DFT results

hydroxylated α-Al2O3(0001) slab bearing 15.3 bridging OH per square nanometer of surface, band of the rock of SiH2 bonded to Cl and O (mixed with the antisymmetric Al-O stretch of O bonded to two Al and Si; one mode per cell) at the reacting site after the step O-H* + SiH2Cl2 → O-SiH2Cl* + HCl, 1.4 nm² supercell | r2SCAN+rVV10 (remark: the product may have lower forms) | share of the assigned vibration in the band: 39 %
N segregated at the Σ5 (210)[001] symmetric tilt grain boundary in fcc Au, A = 0.76 nm² per solute | RPBE (remark: only its sign in r2SCAN was checked against measurements) | Rice-Wang strengthening energy per solute atom (positive = strengthening, negative = embrittling), solute in its most stable site on either fracture surface: -0.67 eV
amorphous oxide of In and Zn in the atomic ratio 5:1, In atom (neighbours O at 2.10, 2.15, 2.16 and 2.23 Å; H at 1.86 Å; nearest metal Zn at 3.10 Å; 1.86 Å from the defect) at an O vacancy holding one H (charge 0; as H on metal; the missing O was bonded to 3 In; nearest metals In at 2.1 Å, In at 2.1 Å, In at 2.2 Å, In at 3.1 Å and Zn at 3.5 Å) | LAK on r2SCAN geometries (remark: a learned potential made the glass; the structure isn't a minimum in HSE06; it may ionize in a larger cell; this form is never the stable one in HSE06) | atomic s spin population ρs in the PAW sphere: 0.007 electrons | l = 1 projected spin population in the atom's PAW augmentation sphere: 0.011 electrons | d spin density integrated over the atom's PAW sphere: 0.002 electrons
hydroxylated wurtzite ZnO(10-10) with 3.0 on-top OH, 3.0 μ-OH and 3.0 H2O per square nanometre, Ti atom (in C9H21O3Ti; bonded to 3 O, and to O of the surface) of the adsorbed product of the step O-H* + Ti(OiPr)4 → O-Ti(OiPr)3* + iPrOH, surface concentration Γ = 0.75 nm⁻² | HSE06 ΔSCF on r2SCAN+rVV10 geometries (remark: its lab check passed, but had no case like this; its calibration, in a metal, may not carry over; the product may have lower forms; less sure, as electrons probably drifted into a level that the hole pulls down; less sure for a transition metal in a compound) | BE(Ti 2p3/2) relative to E_vac of the surface prior to adsorption (single-line experimental calibration): 461.56 eV
zircon-type HfSiO4, O vacancy neighboring a Si-on-Hf antisite, charge -1, spin 1/2, about C1 symmetry, nucleus: O with 1 Si at 1.61 Å and 1 Hf at 2.02 Å, 2.54 Å from the atom with the most spin | DD-PBE0 on HSE06 geometries | ¹⁷O isotropic hyperfine coupling constant: -22.4 MHz | ¹⁷O dipolar hyperfine coupling T (A∥ = a_iso + 2T): -5.40 MHz | ¹⁷O quadrupolar coupling constant CQ: -3.35 MHz | Voronoi spin population of the atom: 0.040 electrons
C (Fd-3m), B-vacancy complex, total spin moment of 1 μB in the 0 charge state and 2 μB in the -1 charge state | DFT (r2SCAN) (remark: this method missed its lab check) | (0/1-) acceptor level above the valence band: 1.39 eV | (0/1-) acceptor level below the conduction band: 2.97 eV
CdS (F-43m), [100] tensile deformation with full transverse and shear relaxation | DFT (r2SCAN) (remark: past the first instability in r2SCAN) | ε_trans along [010] at ε_axial = +40%: -11.5 % | ε_trans along [010] at ε_axial = +42.5%: -11.8 % | ε_trans along [010] at ε_axial = +45%: -12.1 % | ε_trans along [010] at ε_axial = +47.5%: -12.4 % | ε_trans along [010] at ε_axial = +50%: -12.9 % | ε_trans along [010] at ε_axial = +52.5%: -13.6 %
Ta_Ni substitutional defect in amorphous Ni55W45, avg. over sites | PBEsol on r2SCAN geometries (remark: not checked against measurements; a learned potential made the glass; only 2 sites gave a value; sites were chosen for an easy hop of the host's atom) | solute–vacancy binding energy for an adjacent Ni vacancy (positive = attraction): 0.11 eV
SiH3OCH3* → SiH2OCH3* + H* on Si-terminated ZrSi2(021) (c < a < b) | r2SCAN+rVV10//rev-vdW-DF2 (remark: not checked against measurements) | ΔrE for separately adsorbed species: -1.13 eV
2H-MoTe2 (P63/mmc) substitutionally doped with niobium to 5.4×10²⁰ cm⁻³ (4.17% of the molybdenum sites), bulk layered structure, periodically repeated neutral impurities, r2SCAN+rVV10 lattice of the pure host, spin-orbit coupling not included | HSE06 on r2SCAN+rVV10 geometries (remark: this method missed its lab check) | calculated change in the gap between the host-like VBM and CBM on doping: -0.046 eV
GaAs(110) slab, initially bare, with Br surface coverage of 17.7 atoms per square nanometre, surface unit cell of 1.35 nm² | r2SCAN+rVV10 (remark: a lower structure may exist; a rebuilt layer, which a real surface needn't reach) | pre-modification mean Bader charge, lifted surface Ga bonded to 2 added Br: 0.73 e | post-modification mean Bader charge, lifted surface Ga bonded to 2 added Br: 1.07 e | mean interatomic distance r(Ga–As) in the unmodified structure for back bonds that remain intact when surface Ga binds 2 added Br and is lifted: 2.471 Å | final mean length of the Ga–As back bonds that survive modification, for surface Ga lifted and bonded to 2 added Br: 2.399 Å
intermediate in the gas-phase ligand-exchange reaction IrCl(CO)3 + Si2H6 → IrH(CO)3 + SiH3SiH2Cl, spin singlet, Ir-Cl retained and Ir-H formed, other reacting bonds absent | ωB97X-D3(BJ) | scissile Ir–Cl bond distance: 2.38 Å | MBO(Ir–Cl) for the bond broken during the reaction: 0.68 | scissile Si–H bond distance: 2.65 Å | MBO(Si–H) for the bond broken during the reaction: 0.09 | Ir-H bond distance (bond that forms during the reaction): 1.61 Å | Ir-H MBO (bond formed on reaction): 0.78
interstitial F atom beneath the Cu(111) surface, F adlayer at 5.9 at./nm² (3 at./cell), most weakly held atom buried at its energetically preferred site no more than 2.15 Å down, rest of the layer still on the surface | BEEF-vdW on rescaled rev-vdW-DF2 geometries (remark: the same calculation in rev-vdW-DF2 missed its lab check on pure metals; a host atom moved far off its site; metastable, as a structure with another adatom moved lies lower) | relative energy (on-surface fluorine taken as zero): 2.02 eV
ordered GeSe0.75S0.25 (P-1), Ag replacing Ge, ordered alloy, Wyckoff site 2i with 1 S and 2 Se neighbors at an average distance of 2.53 Å, chemical potentials of the pure elements | rev-vdW-DF2 with HSE06 band edges (remark: not checked against measurements) | formation energy with the Fermi level at midgap: 0.61 eV | q minimizing the formation energy E_f(q) at EF = Eg/2 above the VBM: -1 e
H3PO4-facilitated reaction of water with SiHF2-SiH3 (a silicon cluster model) that breaks the Si–Si bond in aqueous solution, plus 3 explicit H2O, etchant conc. 1 M, proceeding associatively on a path other than the lowest found | r2SCAN-D4/SMD//B3LYP-D4 (remark: this method missed its lab check) | ΔG‡(25 °C, largest rise from reactants or any earlier minimum): 95.1 kJ/mol
OH-terminated amorphous InGaZnO4 (6.9 OH nm⁻²), band of the Si-O stretch of O bonded to Ga and Si (mixed with the Ga-O stretch of O bonded to Ga and Si; one mode per cell) at the reacting site before the step O-SiH2(NHtBu)* + H2O → O-SiH2(OH)* + tBuNH2 (earlier: SiH2(NHtBu)2 binds at O-H and loses NHtBu as tBuNH2), 1.2 nm² supercell | DFT (PBEsol) (remark: not checked against measurements; one small patch, and a learned potential made the glass) | out-of-plane IR intensity per cell: 15 km/mol